Computed values

A neutral vacant sulfur site (Va_S) (site 1 of 5) in Hf2Zr2TaS10 (space group P-3m1, No. 164) (pure-element reservoirs, 45-atom supercell) was studied in r2SCAN+D3(BJ), where its defect formation energy equals 4.0 eV.